Relaxed structures from a DFT study of these cases:
- a 2-atom Fe cluster on Ta(110)
- a single Fe adatom on Ta(110)
- a 3-atom Fe cluster on Ta(110)
- a 4-atom Fe cluster on Ta(110)
- a 5-atom Fe cluster on Ta(110)
- a 6-atom Fe cluster on Ta(110)

They can include metastable forms and reference structures, such as a clean host or a free molecule. Learned potentials proposed many of the starting structures, and made any amorphous part.

A slab (Fe5Ta96, net moment 10.6 μB), relaxed in r2SCAN+rVV10 with the first 48 atoms held:
101
Lattice="11.4114 -8.0691 0 7.6076 10.7588 0 0 0 25.5" pbc="T T F"
Ta 7.608 -5.379 2
Ta 10.46 -5.379 2
Ta 3.804 -2.69 2
Ta 6.657 -2.69 2
Ta 9.51 -2.69 2
Ta 12.362 -2.69 2
Ta 0 0 2
Ta 2.853 0 2
Ta 5.706 0 2
Ta 8.559 0 2
Ta 11.411 0 2
Ta 14.264 0 2
Ta 1.902 2.69 2
Ta 4.755 2.69 2
Ta 7.608 2.69 2
Ta 10.46 2.69 2
Ta 13.313 2.69 2
Ta 16.166 2.69 2
Ta 3.804 5.379 2
Ta 6.657 5.379 2
Ta 9.51 5.379 2
Ta 12.362 5.379 2
Ta 5.706 8.069 2
Ta 8.559 8.069 2
Ta 9.51 -6.724 4.329
Ta 5.706 -4.035 4.329
Ta 8.559 -4.035 4.329
Ta 11.411 -4.035 4.329
Ta 1.902 -1.345 4.329
Ta 4.755 -1.345 4.329
Ta 7.608 -1.345 4.329
Ta 10.46 -1.345 4.329
Ta 13.313 -1.345 4.329
Ta 0.951 1.345 4.329
Ta 3.804 1.345 4.329
Ta 6.657 1.345 4.329
Ta 9.51 1.345 4.329
Ta 12.362 1.345 4.329
Ta 15.215 1.345 4.329
Ta 2.853 4.035 4.329
Ta 5.706 4.035 4.329
Ta 8.559 4.035 4.329
Ta 11.411 4.035 4.329
Ta 14.264 4.035 4.329
Ta 4.755 6.724 4.329
Ta 7.608 6.724 4.329
Ta 10.46 6.724 4.329
Ta 6.657 9.414 4.329
Ta 10.484 -5.356 6.608
Ta 7.619 -5.345 6.603
Ta 9.509 -2.674 6.641
Ta 12.369 -2.682 6.64
Ta 0.009 -0.003 6.632
Ta 5.707 -0.003 6.648
Ta 8.561 0 6.644
Ta 11.405 -0.011 6.625
Ta 14.262 -0.018 6.64
Ta 1.922 2.7 6.628
Ta 4.756 2.687 6.64
Ta 7.61 2.691 6.636
Ta 13.287 2.666 6.604
Ta 16.151 2.663 6.608
Ta 3.805 5.378 6.639
Ta 6.661 5.38 6.645
Ta 5.703 8.046 6.647
Ta 3.8 -2.688 6.675
Ta 6.649 -2.681 6.661
Ta 2.858 -0.004 6.665
Ta 10.456 2.693 6.651
Ta 9.512 5.38 6.661
Ta 12.351 5.385 6.669
Ta 8.562 8.067 6.67
Ta 9.518 -6.727 8.813
Ta 14.241 4.061 8.818
Ta 5.691 -4.008 8.95
Ta 8.569 -3.997 8.946
Ta 11.431 -4.017 8.925
Ta 13.336 -1.358 8.904
Ta 4.753 -1.334 8.908
Ta 7.593 -1.318 8.903
Ta 10.45 -1.333 8.896
Ta 3.848 1.336 8.902
Ta 6.677 1.349 8.876
Ta 12.331 1.316 8.901
Ta 0.991 1.382 8.917
Ta 9.502 1.351 8.9
Ta 2.865 4.033 8.896
Ta 5.692 4.03 8.873
Ta 8.547 4.027 8.889
Ta 11.402 4.019 8.947
Ta 4.776 6.685 8.91
Ta 7.63 6.692 8.909
Ta 10.44 6.73 8.916
Ta 6.654 9.369 8.923
Ta 1.883 -1.327 8.953
Ta 15.191 1.306 8.965
Fe 11.228 -7.933 10.784
Fe 10.291 -5.623 10.827
Fe 13.612 2.743 10.753
Fe 16.274 2.919 10.834
Fe 15.173 5.2 10.775

A slab (Fe5Ta96, net moment 12.1 μB), relaxed in r2SCAN+rVV10 with the first 48 atoms held:
101
Lattice="11.4114 -8.0691 0 7.6076 10.7588 0 0 0 25.5" pbc="T T F"
Ta 7.608 -5.379 2
Ta 10.46 -5.379 2
Ta 3.804 -2.69 2
Ta 6.657 -2.69 2
Ta 9.51 -2.69 2
Ta 12.362 -2.69 2
Ta 0 0 2
Ta 2.853 0 2
Ta 5.706 0 2
Ta 8.559 0 2
Ta 11.411 0 2
Ta 14.264 0 2
Ta 1.902 2.69 2
Ta 4.755 2.69 2
Ta 7.608 2.69 2
Ta 10.46 2.69 2
Ta 13.313 2.69 2
Ta 16.166 2.69 2
Ta 3.804 5.379 2
Ta 6.657 5.379 2
Ta 9.51 5.379 2
Ta 12.362 5.379 2
Ta 5.706 8.069 2
Ta 8.559 8.069 2
Ta 9.51 -6.724 4.329
Ta 5.706 -4.035 4.329
Ta 8.559 -4.035 4.329
Ta 11.411 -4.035 4.329
Ta 1.902 -1.345 4.329
Ta 4.755 -1.345 4.329
Ta 7.608 -1.345 4.329
Ta 10.46 -1.345 4.329
Ta 13.313 -1.345 4.329
Ta 0.951 1.345 4.329
Ta 3.804 1.345 4.329
Ta 6.657 1.345 4.329
Ta 9.51 1.345 4.329
Ta 12.362 1.345 4.329
Ta 15.215 1.345 4.329
Ta 2.853 4.035 4.329
Ta 5.706 4.035 4.329
Ta 8.559 4.035 4.329
Ta 11.411 4.035 4.329
Ta 14.264 4.035 4.329
Ta 4.755 6.724 4.329
Ta 7.608 6.724 4.329
Ta 10.46 6.724 4.329
Ta 6.657 9.414 4.329
Ta 7.603 -5.371 6.64
Ta 10.445 -5.379 6.644
Ta 3.813 -2.692 6.64
Ta 2.859 -0.014 6.644
Ta 14.258 0.014 6.644
Ta 1.905 2.695 6.619
Ta 13.304 2.692 6.64
Ta 16.149 2.702 6.625
Ta 3.8 5.375 6.619
Ta 6.672 5.379 6.644
Ta 9.514 5.371 6.64
Ta 12.362 5.38 6.632
Ta 5.728 8.101 6.592
Ta 8.576 8.057 6.625
Ta 7.585 10.727 6.592
Ta 6.663 -2.681 6.659
Ta 9.516 -2.684 6.67
Ta 12.359 -2.687 6.652
Ta 5.709 0.008 6.67
Ta 8.559 0 6.673
Ta 11.408 -0.008 6.67
Ta 4.758 2.688 6.652
Ta 7.601 2.684 6.67
Ta 10.454 2.681 6.659
Ta 0.875 1.237 8.759
Ta 4.832 6.832 8.759
Ta 8.532 -4.019 8.904
Ta 4.778 -1.365 8.904
Ta 7.613 -1.337 8.915
Ta 9.504 1.337 8.915
Ta 12.339 1.365 8.904
Ta 15.186 1.398 8.893
Ta 8.585 4.019 8.904
Ta 11.419 4.045 8.874
Ta 14.263 4.036 8.885
Ta 17.057 4.045 8.893
Ta 7.667 6.714 8.893
Ta 10.462 6.723 8.885
Ta 13.306 6.714 8.874
Ta 6.657 9.414 8.877
Ta 9.539 9.361 8.893
Ta 11.378 -4.081 8.952
Ta 10.493 -1.368 8.962
Ta 13.346 -1.297 8.952
Ta 3.771 1.299 8.952
Ta 6.624 1.368 8.961
Ta 2.852 4.035 8.987
Ta 5.739 4.081 8.952
Fe 1.761 2.484 10.718
Fe 3.952 5.582 10.719
Fe 12.511 -2.795 10.858
Fe 4.6 2.799 10.861
Fe 14.261 -4.032 11.927

A slab (Fe5Ta96, net moment 10.2 μB), relaxed in RPBE with the first 48 atoms held:
101
Lattice="11.5673 -8.1793 0 7.7115 10.9058 0 0 0 25.8483" pbc="T T F"
Ta 7.712 -5.453 2.027
Ta 10.603 -5.452 2.027
Ta 3.856 -2.727 2.027
Ta 6.748 -2.727 2.027
Ta 9.64 -2.727 2.027
Ta 12.531 -2.727 2.027
Ta 0 0 2.027
Ta 2.892 0 2.027
Ta 5.784 0 2.027
Ta 8.676 0 2.027
Ta 11.567 0 2.027
Ta 14.459 0 2.027
Ta 1.928 2.727 2.027
Ta 4.82 2.727 2.027
Ta 7.712 2.727 2.027
Ta 10.603 2.727 2.027
Ta 13.495 2.727 2.027
Ta 16.387 2.727 2.027
Ta 3.856 5.452 2.027
Ta 6.748 5.452 2.027
Ta 9.64 5.452 2.027
Ta 12.531 5.452 2.027
Ta 5.784 8.179 2.027
Ta 8.676 8.179 2.027
Ta 9.64 -6.816 4.388
Ta 5.784 -4.09 4.388
Ta 8.676 -4.09 4.388
Ta 11.567 -4.09 4.388
Ta 1.928 -1.363 4.388
Ta 4.82 -1.363 4.388
Ta 7.712 -1.363 4.388
Ta 10.603 -1.363 4.388
Ta 13.495 -1.363 4.388
Ta 0.964 1.363 4.388
Ta 3.856 1.363 4.388
Ta 6.748 1.363 4.388
Ta 9.64 1.363 4.388
Ta 12.531 1.363 4.388
Ta 15.423 1.363 4.388
Ta 2.892 4.09 4.388
Ta 5.784 4.09 4.388
Ta 8.676 4.09 4.388
Ta 11.567 4.09 4.388
Ta 14.459 4.09 4.388
Ta 4.82 6.816 4.388
Ta 7.712 6.816 4.388
Ta 10.603 6.816 4.388
Ta 6.748 9.542 4.388
Ta 7.723 -5.425 6.696
Ta 10.625 -5.43 6.69
Ta 9.639 -2.711 6.737
Ta 12.539 -2.72 6.73
Ta 0.006 -0.002 6.723
Ta 5.783 -0.004 6.741
Ta 8.678 0 6.737
Ta 11.561 -0.011 6.718
Ta 14.455 -0.019 6.73
Ta 1.943 2.732 6.727
Ta 4.819 2.722 6.732
Ta 7.714 2.728 6.728
Ta 10.602 2.73 6.744
Ta 13.476 2.711 6.698
Ta 16.371 2.703 6.688
Ta 3.858 5.449 6.733
Ta 6.752 5.455 6.738
Ta 5.78 8.16 6.744
Ta 3.854 -2.726 6.763
Ta 6.741 -2.72 6.753
Ta 2.893 -0.005 6.759
Ta 9.645 5.454 6.753
Ta 12.526 5.457 6.765
Ta 8.679 8.179 6.762
Ta 17.357 4.079 8.921
Ta 11.58 -4.072 9.027
Ta 4.816 -1.358 9.018
Ta 13.518 -1.38 9.007
Ta 7.695 -1.34 9.009
Ta 10.589 -1.345 9.004
Ta 3.889 1.349 9.011
Ta 12.506 1.34 9.014
Ta 6.761 1.37 8.986
Ta 9.628 1.373 9.009
Ta 2.906 4.08 9.003
Ta 5.773 4.082 8.984
Ta 8.668 4.084 8.997
Ta 14.449 4.126 8.971
Ta 4.849 6.781 9.013
Ta 7.74 6.791 9.018
Ta 10.598 6.817 9.023
Ta 12.545 -6.794 9.056
Ta 5.772 -4.058 9.059
Ta 8.682 -4.068 9.07
Ta 1.916 -1.352 9.063
Ta 15.399 1.338 9.071
Ta 11.562 4.07 9.058
Ta 6.754 9.513 9.055
Fe 10.45 -5.663 10.905
Fe 13.828 2.687 10.853
Fe 16.479 2.923 10.923
Fe 19.025 2.897 10.919
Fe 15.574 5.219 10.925

A slab (Fe5Ta96, net moment 10.8 μB), relaxed in RPBE with the first 48 atoms held:
101
Lattice="11.5673 -8.1793 0 7.7115 10.9058 0 0 0 25.8483" pbc="T T F"
Ta 7.712 -5.453 2.027
Ta 10.603 -5.452 2.027
Ta 3.856 -2.727 2.027
Ta 6.748 -2.727 2.027
Ta 9.64 -2.727 2.027
Ta 12.531 -2.727 2.027
Ta 0 0 2.027
Ta 2.892 0 2.027
Ta 5.784 0 2.027
Ta 8.676 0 2.027
Ta 11.567 0 2.027
Ta 14.459 0 2.027
Ta 1.928 2.727 2.027
Ta 4.82 2.727 2.027
Ta 7.712 2.727 2.027
Ta 10.603 2.727 2.027
Ta 13.495 2.727 2.027
Ta 16.387 2.727 2.027
Ta 3.856 5.452 2.027
Ta 6.748 5.452 2.027
Ta 9.64 5.452 2.027
Ta 12.531 5.452 2.027
Ta 5.784 8.179 2.027
Ta 8.676 8.179 2.027
Ta 9.64 -6.816 4.388
Ta 5.784 -4.09 4.388
Ta 8.676 -4.09 4.388
Ta 11.567 -4.09 4.388
Ta 1.928 -1.363 4.388
Ta 4.82 -1.363 4.388
Ta 7.712 -1.363 4.388
Ta 10.603 -1.363 4.388
Ta 13.495 -1.363 4.388
Ta 0.964 1.363 4.388
Ta 3.856 1.363 4.388
Ta 6.748 1.363 4.388
Ta 9.64 1.363 4.388
Ta 12.531 1.363 4.388
Ta 15.423 1.363 4.388
Ta 2.892 4.09 4.388
Ta 5.784 4.09 4.388
Ta 8.676 4.09 4.388
Ta 11.567 4.09 4.388
Ta 14.459 4.09 4.388
Ta 4.82 6.816 4.388
Ta 7.712 6.816 4.388
Ta 10.603 6.816 4.388
Ta 6.748 9.542 4.388
Ta 10.592 -5.454 6.736
Ta 7.708 -5.444 6.732
Ta 3.865 -2.727 6.732
Ta 6.755 -2.716 6.749
Ta 12.533 -2.728 6.744
Ta 2.895 -0.011 6.735
Ta 14.456 0.011 6.735
Ta 1.931 2.731 6.704
Ta 4.818 2.728 6.744
Ta 10.596 2.716 6.75
Ta 13.486 2.727 6.732
Ta 16.371 2.738 6.718
Ta 3.853 5.449 6.704
Ta 9.643 5.444 6.732
Ta 6.759 5.454 6.736
Ta 12.531 5.453 6.723
Ta 5.806 8.211 6.685
Ta 8.692 8.168 6.718
Ta 7.689 10.874 6.685
Ta 9.65 -2.721 6.763
Ta 5.785 0.012 6.763
Ta 8.675 0 6.761
Ta 11.566 -0.012 6.763
Ta 7.701 2.721 6.763
Ta 0.896 1.267 8.888
Ta 4.888 6.912 8.889
Ta 8.649 -4.071 9.012
Ta 4.847 -1.382 9.012
Ta 7.724 -1.346 9.02
Ta 9.627 1.346 9.02
Ta 12.504 1.382 9.012
Ta 15.393 1.413 9
Ta 8.702 4.071 9.012
Ta 11.574 4.1 8.983
Ta 14.456 4.092 8.992
Ta 17.294 4.102 9
Ta 7.768 6.804 9.001
Ta 10.607 6.814 8.992
Ta 13.488 6.806 8.983
Ta 6.748 9.542 8.981
Ta 9.67 9.493 9.001
Ta 11.534 -4.133 9.074
Ta 10.641 -1.39 9.077
Ta 13.525 -1.317 9.074
Ta 3.826 1.318 9.074
Ta 6.71 1.39 9.077
Ta 2.892 4.09 9.115
Ta 5.817 4.133 9.074
Fe 1.801 2.547 10.836
Fe 3.982 5.633 10.836
Fe 12.727 -2.865 10.962
Fe 4.621 2.867 10.962
Fe 14.457 -4.088 12.104

A slab (Fe6Ta96, net moment 12.5 μB), relaxed in r2SCAN+rVV10 with the first 48 atoms held:
102
Lattice="11.4114 -8.0691 0 7.6076 10.7588 0 0 0 25.5" pbc="T T F"
Ta 7.608 -5.379 2
Ta 10.46 -5.379 2
Ta 3.804 -2.69 2
Ta 6.657 -2.69 2
Ta 9.51 -2.69 2
Ta 12.362 -2.69 2
Ta 0 0 2
Ta 2.853 0 2
Ta 5.706 0 2
Ta 8.559 0 2
Ta 11.411 0 2
Ta 14.264 0 2
Ta 1.902 2.69 2
Ta 4.755 2.69 2
Ta 7.608 2.69 2
Ta 10.46 2.69 2
Ta 13.313 2.69 2
Ta 16.166 2.69 2
Ta 3.804 5.379 2
Ta 6.657 5.379 2
Ta 9.51 5.379 2
Ta 12.362 5.379 2
Ta 5.706 8.069 2
Ta 8.559 8.069 2
Ta 9.51 -6.724 4.329
Ta 5.706 -4.035 4.329
Ta 8.559 -4.035 4.329
Ta 11.411 -4.035 4.329
Ta 1.902 -1.345 4.329
Ta 4.755 -1.345 4.329
Ta 7.608 -1.345 4.329
Ta 10.46 -1.345 4.329
Ta 13.313 -1.345 4.329
Ta 0.951 1.345 4.329
Ta 3.804 1.345 4.329
Ta 6.657 1.345 4.329
Ta 9.51 1.345 4.329
Ta 12.362 1.345 4.329
Ta 15.215 1.345 4.329
Ta 2.853 4.035 4.329
Ta 5.706 4.035 4.329
Ta 8.559 4.035 4.329
Ta 11.411 4.035 4.329
Ta 14.264 4.035 4.329
Ta 4.755 6.724 4.329
Ta 7.608 6.724 4.329
Ta 10.46 6.724 4.329
Ta 6.657 9.414 4.329
Ta 7.609 -5.375 6.65
Ta 10.436 -5.385 6.642
Ta 13.289 -5.401 6.61
Ta 12.353 -2.686 6.635
Ta 15.231 -2.661 6.608
Ta 2.837 -0.029 6.608
Ta 5.715 -0.005 6.634
Ta 14.267 0.018 6.632
Ta 4.78 2.712 6.61
Ta 7.633 2.696 6.642
Ta 10.46 2.685 6.65
Ta 13.311 2.689 6.635
Ta 16.166 2.69 6.638
Ta 19.003 2.686 6.64
Ta 6.674 5.383 6.64
Ta 9.511 5.379 6.639
Ta 12.365 5.38 6.636
Ta 5.712 8.075 6.633
Ta 8.552 8.063 6.633
Ta 11.409 8.051 6.631
Ta 6.662 -2.689 6.668
Ta 9.503 -2.685 6.68
Ta 8.566 -0.005 6.679
Ta 11.406 -0.001 6.668
Ta 14.26 -4.03 8.82
Ta 3.81 1.339 8.819
Ta 11.376 -4.067 8.93
Ta 8.532 -4.022 8.922
Ta 4.721 -1.385 8.916
Ta 13.348 -1.305 8.916
Ta 9.537 1.332 8.922
Ta 6.694 1.377 8.93
Ta 12.345 1.378 8.895
Ta 15.212 1.354 8.896
Ta 18.055 1.353 8.896
Ta 8.601 4.03 8.904
Ta 14.263 4.018 8.876
Ta 17.075 4.039 8.904
Ta 11.413 4.052 8.876
Ta 4.778 6.749 8.922
Ta 7.621 6.715 8.898
Ta 10.464 6.716 8.896
Ta 13.332 6.691 8.895
Ta 9.487 9.39 8.923
Ta 12.33 -6.767 8.961
Ta 10.488 -1.368 8.961
Ta 7.581 -1.322 8.961
Ta 5.74 4.077 8.961
Fe 12.565 -2.831 10.783
Fe 5.508 0.138 10.782
Fe 2.967 0.29 10.825
Fe 4.611 2.498 10.844
Fe 2.049 2.876 10.844
Fe 3.695 5.093 10.823

A slab (Fe6Ta96, net moment 12.7 μB), relaxed in r2SCAN+rVV10 with the first 48 atoms held:
102
Lattice="11.4114 -8.0691 0 7.6076 10.7588 0 0 0 25.5" pbc="T T F"
Ta 7.608 -5.379 2
Ta 10.46 -5.379 2
Ta 3.804 -2.69 2
Ta 6.657 -2.69 2
Ta 9.51 -2.69 2
Ta 12.362 -2.69 2
Ta 0 0 2
Ta 2.853 0 2
Ta 5.706 0 2
Ta 8.559 0 2
Ta 11.411 0 2
Ta 14.264 0 2
Ta 1.902 2.69 2
Ta 4.755 2.69 2
Ta 7.608 2.69 2
Ta 10.46 2.69 2
Ta 13.313 2.69 2
Ta 16.166 2.69 2
Ta 3.804 5.379 2
Ta 6.657 5.379 2
Ta 9.51 5.379 2
Ta 12.362 5.379 2
Ta 5.706 8.069 2
Ta 8.559 8.069 2
Ta 9.51 -6.724 4.329
Ta 5.706 -4.035 4.329
Ta 8.559 -4.035 4.329
Ta 11.411 -4.035 4.329
Ta 1.902 -1.345 4.329
Ta 4.755 -1.345 4.329
Ta 7.608 -1.345 4.329
Ta 10.46 -1.345 4.329
Ta 13.313 -1.345 4.329
Ta 0.951 1.345 4.329
Ta 3.804 1.345 4.329
Ta 6.657 1.345 4.329
Ta 9.51 1.345 4.329
Ta 12.362 1.345 4.329
Ta 15.215 1.345 4.329
Ta 2.853 4.035 4.329
Ta 5.706 4.035 4.329
Ta 8.559 4.035 4.329
Ta 11.411 4.035 4.329
Ta 14.264 4.035 4.329
Ta 4.755 6.724 4.329
Ta 7.608 6.724 4.329
Ta 10.46 6.724 4.329
Ta 6.657 9.414 4.329
Ta 10.431 -5.39 6.647
Ta 13.309 -5.373 6.569
Ta 12.351 -2.676 6.631
Ta 15.23 -2.665 6.618
Ta 2.846 -0.03 6.615
Ta 14.27 0.022 6.633
Ta 4.785 2.706 6.613
Ta 10.46 2.689 6.645
Ta 13.314 2.689 6.644
Ta 16.163 2.691 6.648
Ta 18.999 2.668 6.61
Ta 6.679 5.386 6.638
Ta 9.514 5.379 6.646
Ta 12.365 5.38 6.638
Ta 8.556 8.047 6.635
Ta 5.704 8.062 6.638
Ta 7.605 -5.379 6.653
Ta 6.653 -2.686 6.663
Ta 9.502 -2.684 6.676
Ta 5.717 -0.005 6.673
Ta 8.559 -0.001 6.668
Ta 11.409 0.005 6.659
Ta 7.619 2.688 6.656
Ta 11.414 8.063 6.659
Ta 12.356 -6.695 8.841
Ta 14.239 -4.039 8.834
Ta 8.496 -4.024 8.918
Ta 11.331 -4.027 8.927
Ta 4.754 -1.367 8.944
Ta 7.614 -1.344 8.912
Ta 13.334 -1.295 8.918
Ta 3.845 1.327 8.858
Ta 9.517 1.345 8.909
Ta 18.05 1.325 8.915
Ta 6.689 1.354 8.947
Ta 12.344 1.378 8.904
Ta 15.199 1.364 8.915
Ta 8.594 4.026 8.905
Ta 11.413 4.039 8.875
Ta 14.256 4.029 8.892
Ta 5.749 4.057 8.937
Ta 4.763 6.729 8.945
Ta 7.644 6.701 8.917
Ta 10.482 6.702 8.913
Ta 13.312 6.713 8.896
Ta 9.486 9.37 8.945
Ta 10.484 -1.339 8.954
Ta 17.102 4.021 8.95
Fe 13.34 -5.312 10.81
Fe 12.542 -2.834 10.786
Fe 0.204 0.131 10.78
Fe 2.709 0.265 10.798
Fe 4.527 2.72 10.795
Fe 3.62 5.076 10.858

A slab (Fe6Ta96, net moment 14.3 μB), relaxed in r2SCAN+rVV10 with the first 48 atoms held:
102
Lattice="11.4114 -8.0691 0 7.6076 10.7588 0 0 0 25.5" pbc="T T F"
Ta 7.608 -5.379 2
Ta 10.46 -5.379 2
Ta 3.804 -2.69 2
Ta 6.657 -2.69 2
Ta 9.51 -2.69 2
Ta 12.362 -2.69 2
Ta 0 0 2
Ta 2.853 0 2
Ta 5.706 0 2
Ta 8.559 0 2
Ta 11.411 0 2
Ta 14.264 0 2
Ta 1.902 2.69 2
Ta 4.755 2.69 2
Ta 7.608 2.69 2
Ta 10.46 2.69 2
Ta 13.313 2.69 2
Ta 16.166 2.69 2
Ta 3.804 5.379 2
Ta 6.657 5.379 2
Ta 9.51 5.379 2
Ta 12.362 5.379 2
Ta 5.706 8.069 2
Ta 8.559 8.069 2
Ta 9.51 -6.724 4.329
Ta 5.706 -4.035 4.329
Ta 8.559 -4.035 4.329
Ta 11.411 -4.035 4.329
Ta 1.902 -1.345 4.329
Ta 4.755 -1.345 4.329
Ta 7.608 -1.345 4.329
Ta 10.46 -1.345 4.329
Ta 13.313 -1.345 4.329
Ta 0.951 1.345 4.329
Ta 3.804 1.345 4.329
Ta 6.657 1.345 4.329
Ta 9.51 1.345 4.329
Ta 12.362 1.345 4.329
Ta 15.215 1.345 4.329
Ta 2.853 4.035 4.329
Ta 5.706 4.035 4.329
Ta 8.559 4.035 4.329
Ta 11.411 4.035 4.329
Ta 14.264 4.035 4.329
Ta 4.755 6.724 4.329
Ta 7.608 6.724 4.329
Ta 10.46 6.724 4.329
Ta 6.657 9.414 4.329
Ta 10.453 -5.392 6.636
Ta 6.659 -2.692 6.641
Ta 9.506 -2.695 6.646
Ta 2.851 0.001 6.64
Ta 5.702 -0.006 6.645
Ta 11.398 -0.011 6.623
Ta 14.265 0.003 6.607
Ta 1.898 2.682 6.643
Ta 13.327 2.726 6.62
Ta 16.19 2.722 6.593
Ta 3.799 5.365 6.625
Ta 9.507 5.377 6.649
Ta 12.355 5.384 6.645
Ta 15.21 5.38 6.645
Ta 5.734 8.092 6.624
Ta 8.565 8.064 6.645
Ta 11.411 8.068 6.632
Ta 7.61 10.753 6.645
Ta 12.37 -2.68 6.659
Ta 8.553 -0.004 6.656
Ta 4.753 2.682 6.655
Ta 7.602 2.683 6.668
Ta 10.444 2.688 6.668
Ta 6.659 5.364 6.669
Ta 11.389 -4.072 8.879
Ta 5.726 -4.034 8.889
Ta 8.544 -4.039 8.898
Ta 4.74 -1.368 8.873
Ta 10.442 -1.369 8.925
Ta 1.895 -1.325 8.888
Ta 7.576 -1.346 8.902
Ta 0.954 1.327 8.898
Ta 3.815 1.312 8.902
Ta 6.642 1.326 8.908
Ta 12.283 1.434 8.857
Ta 15.269 1.42 8.861
Ta 2.836 4.006 8.917
Ta 8.562 4.043 8.903
Ta 17.095 4.002 8.895
Ta 11.38 4.075 8.913
Ta 14.222 4.054 8.94
Ta 4.862 6.679 8.865
Ta 7.655 6.709 8.912
Ta 10.469 6.736 8.881
Ta 6.687 9.379 8.942
Ta 13.393 -1.23 9.01
Ta 9.455 1.32 8.953
Ta 5.694 3.975 8.952
Fe 12.441 -2.57 10.803
Fe 15.1 -2.545 10.816
Fe 11.562 -0.016 10.809
Fe 15.825 0.01 10.917
Fe 13.736 1.525 10.907
Fe 13.713 -0.721 11.755

A slab (Fe6Ta96, net moment 14.2 μB), relaxed in r2SCAN+rVV10 with the first 48 atoms held:
102
Lattice="11.4114 -8.0691 0 7.6076 10.7588 0 0 0 25.5" pbc="T T F"
Ta 7.608 -5.379 2
Ta 10.46 -5.379 2
Ta 3.804 -2.69 2
Ta 6.657 -2.69 2
Ta 9.51 -2.69 2
Ta 12.362 -2.69 2
Ta 0 0 2
Ta 2.853 0 2
Ta 5.706 0 2
Ta 8.559 0 2
Ta 11.411 0 2
Ta 14.264 0 2
Ta 1.902 2.69 2
Ta 4.755 2.69 2
Ta 7.608 2.69 2
Ta 10.46 2.69 2
Ta 13.313 2.69 2
Ta 16.166 2.69 2
Ta 3.804 5.379 2
Ta 6.657 5.379 2
Ta 9.51 5.379 2
Ta 12.362 5.379 2
Ta 5.706 8.069 2
Ta 8.559 8.069 2
Ta 9.51 -6.724 4.329
Ta 5.706 -4.035 4.329
Ta 8.559 -4.035 4.329
Ta 11.411 -4.035 4.329
Ta 1.902 -1.345 4.329
Ta 4.755 -1.345 4.329
Ta 7.608 -1.345 4.329
Ta 10.46 -1.345 4.329
Ta 13.313 -1.345 4.329
Ta 0.951 1.345 4.329
Ta 3.804 1.345 4.329
Ta 6.657 1.345 4.329
Ta 9.51 1.345 4.329
Ta 12.362 1.345 4.329
Ta 15.215 1.345 4.329
Ta 2.853 4.035 4.329
Ta 5.706 4.035 4.329
Ta 8.559 4.035 4.329
Ta 11.411 4.035 4.329
Ta 14.264 4.035 4.329
Ta 4.755 6.724 4.329
Ta 7.608 6.724 4.329
Ta 10.46 6.724 4.329
Ta 6.657 9.414 4.329
Ta 10.458 -5.38 6.604
Ta 3.804 -2.687 6.649
Ta 9.515 -2.672 6.619
Ta 11.415 0.005 6.646
Ta 14.273 0.012 6.635
Ta 1.915 2.699 6.621
Ta 7.613 2.694 6.643
Ta 10.464 2.687 6.639
Ta 13.311 2.694 6.643
Ta 16.143 2.656 6.592
Ta 3.812 5.385 6.641
Ta 6.656 5.381 6.639
Ta 9.51 5.381 6.631
Ta 12.355 5.385 6.644
Ta 15.184 5.355 6.616
Ta 5.712 8.07 6.644
Ta 8.565 8.065 6.644
Ta 7.596 10.726 6.622
Ta 6.65 -2.675 6.668
Ta 12.359 -2.697 6.653
Ta 2.868 0.002 6.669
Ta 5.71 0.007 6.669
Ta 8.559 0.006 6.656
Ta 4.763 2.693 6.653
Ta 8.452 -3.991 8.851
Ta 4.742 -1.354 8.902
Ta 10.476 -1.323 8.929
Ta 13.345 -1.313 8.879
Ta 1.025 1.267 8.866
Ta 6.671 1.368 8.907
Ta 9.501 1.372 8.9
Ta 12.361 1.359 8.897
Ta 15.236 1.373 8.894
Ta 5.74 4.035 8.9
Ta 11.416 4.015 8.889
Ta 17.061 3.958 8.86
Ta 2.875 4.058 8.915
Ta 8.577 4.055 8.873
Ta 14.228 4.068 8.938
Ta 4.774 6.726 8.897
Ta 7.586 6.724 8.887
Ta 10.451 6.711 8.88
Ta 13.266 6.737 8.915
Ta 6.7 9.399 8.942
Ta 9.535 9.377 8.912
Ta 11.34 -4.131 8.99
Ta 7.607 -1.286 8.954
Ta 3.854 1.374 8.95
Fe 13.13 -5.314 10.816
Fe 9.534 -2.825 10.801
Fe 12.269 -2.806 10.8
Fe 10.953 -6.883 10.909
Fe 8.779 -5.414 10.893
Fe 10.911 -4.633 11.707
